DFT results

| Formula | Space group | System | experiment | Method | Result |
|---|---|---|---|---|---|
| MgPdZn2 | Fm-3m | - | - | DFT-PBEsol | lowest optical phonon frequency at Γ (imaginary shown as negative) 136.5 1/cm |
| BaSrRu2O6 | P4/mmm | +1% uniaxial strain along [110] | - | SevenNet-0 (machine-learned potential) | energy difference ΔE with respect to the unstrained lattice 0.556 meV per atom; uniaxial normal stress (compression negative) 1.406 GPa |
| HfTi3Si4 | Pmmm | -0.5% (010) biaxial strain | - | DFT-PBEsol | average volume per atom 14.8 Å³ per atom |
| WTaO4 | Pmn21 | pressurized to 12 GPa | - | DFT-PBE | average DOS within approximately ±0.4 eV of the Fermi level 0.211 states/eV per atom; ΔH relative to I-4m2 1.17 meV per atom |
| γ′-Ni3Al | Pm-3m | - | saturation moment per atom 0.0575 μB (L12) | DFT-PBE | magnetic moment per atom 0.16 μB/atom |
| SnSi3Ge4 | P3m1 | +1% (11-20) biaxial strain | - | DFT-PBEsol | lattice parameter along the a axis 4.036 Å; c 13.33 Å; ρ_calc 4.392 g/cm^3; mean NN distance 2.440 Å; distance from tin to the closest atom in its first coordination shell 2.529 Å; longest center-to-vertex distance in the Sn coordination polyhedron 2.603 Å |
| InAsOF5 | C2/m | - | - | DFT-PBEsol | average volume per atom 14.8 Å³ per atom |
| Ni6SbTe2 | I4mm | - | - | DFT-PBEsol | average DOS within approximately ±0.2 eV of the Fermi level 0.704 states/eV per atom |
| Sc2Cl3Br3 | R3 | - | - | PBE+D3(BJ) | total (electronic + ionic) dielectric constant 7.5 |
| Ga4SeS3 | P3m1 | - | - | PBE+D3(BJ) | directional harmonic mean hole mass ⟨1/mh*⟩⁻¹ 0.359 mₑ |
| Li4SrCS | P-6m2 | - | - | SevenNet-l3i5 (machine-learned potential) | C11 12.99 GPa; C12 91.18 GPa; C13 12.47 GPa; C33 104.7 GPa; C44 -26.26 GPa |
| PdNiSi2 | Pmc21 | - | - | DFT-r2SCAN | average volume per atom 13.3 Å³ per atom |